* Pt6GaSi in I-42m: r²SCAN electrons per atom (filled shells, Si 3p) 2.6, band centre from the Fermi level (filled shells, Si 3p) -5.61 eV